Computed values

Q: What does Boltzmann equation in r2SCAN give for scheelite-type YAsO4?
A: The relative coherence contribution to the lattice thermal conductivity at 300 K (BTE, r2SCAN) is 2.56 %, the max/min LTC anisotropy at 300 K (DFT-r2SCAN + BTE) is 1.44, the 300 K lattice thermal conductivity (LTC) in the lowest-κ direction from r2SCAN Boltzmann transport calculations is 8.99 W/m-K, the mean relative phonon linewidth at 300 K (BTE, r2SCAN) is 1.06 % and the direction-averaged lattice contribution to the thermal conductivity at 300 K from Boltzmann transport theory at the r2SCAN level is 11.61 W/m-K.

Task: estimate the Boltzmann equation in r2SCAN+rVV10 result for MgCd4Se5 in I-4, #82.
Answer: relative coherence contribution to the lattice thermal conductivity at 300 K (BTE, r2SCAN) 2.55 %, max/min LTC anisotropy at 300 K (DFT-r2SCAN + BTE) 1.19, 300 K lattice thermal conductivity (LTC) in the lowest-κ direction from r2SCAN Boltzmann transport calculations 3.78 W/m-K, mean relative phonon linewidth at 300 K (BTE, r2SCAN) 2.10 % and isotropically averaged lattice contribution to the thermal conductivity at 300 K (vdW-corrected r2SCAN) 4.26 W/m-K

Task: estimate the Boltzmann equation in r2SCAN result for Zn2Sc2O5 in R3m, #160.
Answer: relative coherence contribution to the lattice thermal conductivity at 300 K (BTE, r2SCAN) 3.43 %, r2SCAN anisotropy ratio (max/min) of the lattice thermal conductivity κ_L at 300 K 1.5, κ_lat along the lowest-conductivity axis (T = 300 K, r²SCAN) 8.13 W/m-K, mean relative phonon linewidth at 300 K (r2SCAN) 2.6 % and direction-averaged lattice contribution to the thermal conductivity at 300 K from Boltzmann transport theory at the r2SCAN level 10.57 W/m-K

Q: What does Boltzmann equation in r2SCAN give for Ag2InGaTe2Se2 in P1, #1?
A: The relative coherence contribution to the lattice thermal conductivity at 300 K (BTE, r2SCAN) is 8.90 %, the max/min LTC anisotropy at 300 K (DFT-r2SCAN + BTE) is 1.18, the 300 K lattice thermal conductivity (LTC) in the lowest-κ direction from r2SCAN Boltzmann transport calculations is 0.94 W/m-K, the mean relative phonon linewidth at 300 K (BTE, r2SCAN) is 4.74 % and the direction-averaged lattice contribution to the thermal conductivity at 300 K from Boltzmann transport theory at the r2SCAN level is 1.01 W/m-K.

Task: estimate the Boltzmann equation in r2SCAN+D4 result for WSeS in Pnnm, #58.
Answer: relative coherence contribution to the lattice thermal conductivity at 300 K (BTE, r2SCAN) 0.00 %, direction-averaged lattice contribution to the thermal conductivity at 300 K from Boltzmann transport theory at the r2SCAN level 48.27 W/m-K, mean relative phonon linewidth at 300 K (dispersion-corrected r2SCAN) 0.2 %, 300 K lattice thermal conductivity (LTC) in the lowest-κ direction from r2SCAN Boltzmann transport calculations 2.36 W/m-K and κ_L,max/κ_L,min (r2SCAN+vdW, 300 K) 34.0

Q: What does Boltzmann equation in r2SCAN+rVV10 give for CsKIn2Sb8 in C2, #5?
A: The relative coherence contribution to the lattice thermal conductivity at 300 K (BTE, r2SCAN) is 8.00 %, the max/min LTC anisotropy at 300 K (DFT-r2SCAN + BTE) is 4.75, the 300 K lattice thermal conductivity (LTC) in the lowest-κ direction from r2SCAN Boltzmann transport calculations is 0.26 W/m-K, the mean relative phonon linewidth at 300 K (BTE, r2SCAN) is 2.40 % and the direction-averaged lattice contribution to the thermal conductivity at 300 K from Boltzmann transport theory at the r2SCAN level is 0.73 W/m-K.

Q: What does Boltzmann equation in r2SCAN give for 6H-SiC in P6_3mc, #186?
A: The relative coherence contribution to the lattice thermal conductivity at 300 K (BTE, r2SCAN) is 0.20 %, the max/min LTC anisotropy at 300 K (DFT-r2SCAN + BTE) is 1.57, the 300 K lattice thermal conductivity (LTC) in the lowest-κ direction from r2SCAN Boltzmann transport calculations is 267.18 W/m-K, the mean relative phonon linewidth at 300 K (BTE, r2SCAN) is 0.13 % and the isotropic average of the lattice thermal conductivity at 300 K at the r2SCAN level is 369.51 W/m-K.
Measurements on it find a thermal conductivity of 4.9 W/(cm K), or 490 W/(m K) (6H, 298 K).

Task: estimate the Boltzmann equation in r2SCAN+rVV10 result for HfAs2S2 in R-3m, #166.
Answer: relative coherence contribution to the lattice thermal conductivity at 300 K (BTE, r2SCAN) 0.00 % and mean relative phonon linewidth at 300 K (dispersion-corrected r2SCAN) 1.8 %